Simulation summary

1. vacuum-separated ZrO2 (100) slab containing 6 cation planes and constructed from the non-centrosymmetric orthorhombic structure (space group Pca2_1), spontaneous polarization along c, 1×2 cell, bare surfaces, 1 Zr replaced by Hf per 51 Å² cell, dopants at the slab centre: r2SCAN+rVV10 (remark: not checked against measurements; the doped film is only metastable) mean change on doping in the bond vectors of cation layer 1 (counted from the surface, mean of both faces) 0.01 Å, mean change on doping in the bond vectors of cation layer 2 (counted from the surface, mean of both faces) 0.01 Å, mean change on doping in the bond vectors of cation layer 3 (counted from the surface, mean of both faces) 0.01 Å